Computed values

[r2SCAN] WPt (space group P4/mmm), (101) surface: workfunction = 5.2 eV
[r2SCAN] Mo2Ni3Si Laves phase(11-20) slab: workfunction = 4.6 eV
[r2SCAN] barium lanthanum telluride BaLaTe4 (space group C2/m), (20-1)-oriented surface: workfunction = 4.1 eV
[r2SCAN] intermetallic Ta2Ir(301) slab (space group P42/mnm): workfunction = 4.0 eV
[r²SCAN+rVV10] thorium tungsten boride ThWB4 (space group Cmmm), (010)-oriented surface: workfunction = 3.2 eV
[r2SCAN] intermetallic Mn2Pd6Cu(301) slab (space group P42/mnm): workfunction = 4.8 eV
[r2SCAN] cobalt aluminum silicide Co3Al2Si (space group P-3m1), (10-12)-oriented surface: workfunction = 4.8 eV
[r2SCAN] molybdenum zinc nitride Mo3Zn2N (space group P4132), (310)-oriented surface: workfunction = 4.5 eV
[r²SCAN+U+rVV10] chromium dioxide(001) slab (space group Pnma): workfunction = 6.5 eV
[r2SCAN] strontium niobium oxide Sr2NbO4 (space group Cmce), (001)-oriented surface: workfunction = 2.4 eV
[r2SCAN] intermetallic Cu2Au5Al(041) slab (space group Pbam): workfunction = 5.0 eV
[r²SCAN+rVV10] Bi2AsS (space group R-3m), (01-15) surface: workfunction = 4.4 eV
[r²SCAN+rVV10] strontium copper arsenide SrCu2As2 (space group I4/mmm), (105)-oriented surface: workfunction = 3.5 eV
[r2SCAN] intermetallic PdAu(001) slab (space group I41/amd): workfunction = 5.3 eV
[PBEsol] Nb5Si3B(10-12) slab (space group P63/mcm): workfunction = 4.3 eV
[rev-vdW-DF2] indium telluride In3Te4 (space group R-3m), (0001)-oriented surface: workfunction = 5.2 eV